Calculated properties

a collision-limit estimate on PBE0-D3(BJ) gives the gas-phase reaction [Mg(SiH3)2]2 → 2 Mg(SiH3)2 (remark: not checked against measurements) a log10 of an upper bound on the high-pressure rate constant in s⁻¹ (200 °C) of 8.4, a log10 of an upper bound on the high-pressure rate constant in s⁻¹ (300 °C) of 10.2 and a log10 of an upper bound on the high-pressure rate constant in s⁻¹ (400 °C) of 11.5. r2SCAN+rVV10 gives Pt(MeCp)Me3 adsorbed on a free monolayer of MoS2, with one top S in 16 missing (coverage 0.72 per nm², intact) (remark: a bond of the surface opens) a deformation energy of the surface of 0.00 eV, a deformation energy of the adsorbate of 0.03 eV, an interaction energy of the deformed adsorbate and surface of -0.66 eV and a nonlocal dispersion term of the adsorption energy of -0.52 eV. ωB97M-V//ωB97X-D3(BJ) predicts that gaseous TaO(OMe)2⁻ (anion of: dimethoxooxotantalum) has a ground-state spin multiplicity of 1. ωB97X-D3(BJ) predicts that the reactant complex of the gas-phase ligand exchange RhCp(CO)2 + AlCl3 → RhCl(CO)2 + AlCpCl2 (spin multiplicity 1) has an entropy at 298 K and 1 bar relative to the separated reactants of -189.6 J/(mol K), a Rh-Al distance (additional bond between the two reactants) of 2.52 Å, a Rh-Al Mayer bond order (additional bond between the two reactants) of 0.40 and a total Hirshfeld charge on the first reactant's atoms of 0.48 e. rev-vdW-DF2 predicts that Cu on graphene (one adsorbed atom) (remark: the same calculation in r2SCAN+rVV10 missed its lab check on metal adatoms) has an adsorption energy from the free atom (negative if bound) of -0.409 eV. scalar-relativistic LDA gives a pair of neutral Ca and Rh atoms in vacuum (lowest potential curve found, separated-atom asymptote set to zero) (remark: not checked against measurements) an interaction energy (0.25 Å apart) of 9374.3 eV, an interaction energy (0.3 Å apart) of 6246.4 eV, an interaction energy (0.35 Å apart) of 4229.3 eV, an interaction energy (0.4 Å apart) of 2941.8 eV, an interaction energy (0.45 Å apart) of 2116.2 eV and an interaction energy (0.5 Å apart) of 1559.9 eV. DFT (r2SCAN) gives vacancy-mediated sodium diffusion in hexagonal WC (tungsten monocarbide) in P-6m2, #187 (occupying the W lattice site, associated with a missing W atom) (remark: not checked against measurements; activation energies built on it missed their lab check) a migration barrier (within the (001) plane) of 3.79 eV, a upper bound on the migration barrier (in all three dimensions) of 4.23 eV and a top of the highest hop in which the guest moves (above the lowest guest-vacancy pair) of 1.03 eV. PBEsol on rescaled r2SCAN geometries predicts that cleavage through a sheet of Mo on Al sites in the (111) plane of Al in Fm-3m (3.63 Mo per nm² or 1 per 4 primitive cells of the plane, neutral cell, cut between atomic planes 2.30 Å apart) (remark: the same calculation in r2SCAN missed its lab check) has a change in the relaxed work of separation per Mo atom (its segregation energy from the crystal to the new surface, negative if it embrittles) of 0.57 eV and a relative change in the relaxed work of separation (from the pure crystal's) of 16.8 %. transition-state theory on rev-vdW-DF2//r2SCAN+rVV10 predicts that tetrakis(ethylmethylamido)hafnium adsorbed on a full inhibitor layer of acetylacetone (enol) (bound by Hacac → C5H7O2* + ½ H2; 2.7 per nm²), less one molecule per cell, on bare Cu(111) (1.48 nm² cell) (remark: not checked against measurements; with estimated vibrations) has a Arrhenius activation energy of molecular desorption (250 °C) of 0.86 eV, a log10 of the rate constant of molecular desorption in s⁻¹ (150 °C) of 10.2 and a log10 of the rate constant of molecular desorption in s⁻¹ (250 °C) of 12.2. transition-state theory on rev-vdW-DF2 on r2SCAN+rVV10 geometries predicts that one CO molecule in amorphous SiBCN (hydrogen content 8 at.%, cell composition Si28B24N54C8H10) (remark: not checked against measurements; the glass is a bond-switching model; may hold only below about 10^4 Pa; for the intact gas, which may also react with the glass; may be too low, as a cell with no path isn't counted; uncertain by an order of magnitude or more; a real film may be far more permeable) has a log10 of the permeability in mol/(m s Pa) (dilute gas, 25 °C, median over 4 cells) of -34.4. r2SCAN+rVV10 predicts that tetragonal HfO2 (P42/nmc) (εxx = εyy = 0% referred to the polar phase's (101) plane, this phase's own lowest-energy orientation) has a volume per cation site of 32.88 Å³ and a mean in-plane stress (positive if tensile) of -1.0 GPa. transition-state theory on rev-vdW-DF2//r2SCAN+rVV10 predicts that MoF6 adsorbed on bare Co(0001) (0.84 nm² cell) (remark: this method missed its lab check on desorption) has a Arrhenius activation energy of molecular desorption (250 °C) of 1.13 eV, a log10 of the rate constant of molecular desorption in s⁻¹ (150 °C) of 2.2, a log10 of the rate constant of molecular desorption in s⁻¹ (250 °C) of 4.8, a log10 of the rate constant of molecular desorption in s⁻¹ (350 °C) of 6.5 and a log10 of the rate constant of molecular desorption in s⁻¹ (450 °C) of 7.8. PBE0-D3(BJ) gives the gas-phase reaction PCl2(NEt2) → PCl2 + NEt2 a P-N distance to the leaving ligand in the reactant of 1.649 Å, a total Wiberg-Mayer bond order to the leaving ligand of 1.05, a relaxed force constant of the bond that breaks of 484 N/m, a Bader charge on the leaving ligand in the reactant of -0.64 e and an electronic dissociation energy to unrelaxed fragments of 328 kJ/mol. LAK on r2SCAN geometries predicts that an H atom (neighbours Zn at 1.72 Å (which has 3 O), Zn at 1.76 Å (3 O); nearest O at 2.48 and 2.79 Å) at an O vacancy holding two H (charge +1; as two H on metals; the missing O was bonded to 4 Zn; nearest metals Zn at 1.8 Å, Zn at 2.1 Å, Zn at 2.5 Å, Zn at 2.8 Å and Ga at 3.4 Å) in amorphous In-Ga-Zn oxide (In:Ga:Zn = 1:3:6) (remark: a learned potential made the glass; the structure isn't a minimum in HSE06; this form is never the stable one in HSE06) has an isotropic ¹H hyperfine coupling of 294 MHz, a principal ¹H hyperfine value (smallest in size) of 293 MHz, a principal ¹H hyperfine value (middle in size) of 294 MHz and a principal ¹H hyperfine value (largest in size) of 295 MHz. HSE06 on r2SCAN geometries predicts that a Ga atom (bonded to 4 O; 2.69 Å from the defect) at interstitial H (charge -1; as H on metal; nearest metals In at 1.9 Å, In at 2.0 Å, In at 2.4 Å, Ga at 2.7 Å and Ga at 3.2 Å) in amorphous oxide of In and Ga in the atomic ratio 2:1 (remark: such values missed their lab check; a learned potential made the glass; usually not the lowest form at this charge) has a quadrupole coupling C_Q of ⁷¹Ga of 22.2 MHz. scalar-relativistic ωB97M-V gives a pair of neutral Ga and Cd atoms in vacuum (lowest potential curve found, separated-atom asymptote set to zero) (remark: not checked against measurements) an interaction energy (0.3 Å apart) of 9216.6 eV, an interaction energy (0.35 Å apart) of 6167.2 eV, an interaction energy (0.4 Å apart) of 4318.1 eV, an interaction energy (0.45 Å apart) of 3106.4 eV, an interaction energy (0.5 Å apart) of 2211.9 eV and an interaction energy (0.6 Å apart) of 1183.0 eV.